{"formula": "Ca2PtRh3", "sg": "R-3m", "case": "silver-for-rhodium substitution, 1 out of 12", "xc": "OFR2", "remark": "doubtful: it includes the strain energy of another functional's geometry", "substitution energy [eV]": 0.1}
{"formula": "AgAs2LiRa", "sg": "I-4m2", "case": "sulfur-for-arsenic substitution, 1 out of 10", "xc": "PET-MAD-S 1.6 (machine-learned potential)", "substitution energy [eV]": -1.4}
{"formula": "ordered Hf0.2Ti0.8N", "sg": "I4/mmm", "case": "zirconium-for-hafnium substitution, 1 out of 5", "xc": "MACE-MPA-0 (machine-learned potential)", "substitution energy [eV]": 0.5}
{"formula": "antiperovskite Ca3SnO", "sg": "Pm-3m", "case": "S substituting for Sn, 1 in 7", "xc": "PET-MAD-S 1.6 (machine-learned potential)", "substitution energy [eV]": -0.5}
{"formula": "La3Ni7Cu2", "sg": "C2/m", "case": "Ag substituting for Ni (6-fold site), 1 in 21", "xc": "GGA-PBEsol", "substitution energy [eV]": 0.7}
{"formula": "filled β-Mn-type Mo3NPd2", "case": "oxygen-for-nitrogen substitution, 1 out of 4", "xc": "GGA-PBEsol", "substitution energy [eV]": -0.7}
{"formula": "IrSiTa", "sg": "F-43m", "case": "osmium-for-iridium substitution, 1 out of 16", "xc": "rev-vdW-DF2", "remark": "doubtful: it includes the strain energy of another functional's geometry", "substitution energy [eV]": 1.6}
{"formula": "Bi2CaCu", "sg": "P4/nmm", "case": "tin-for-bismuth substitution (8-fold site), 1 out of 16", "xc": "HSE", "substitution energy [eV]": 0.2}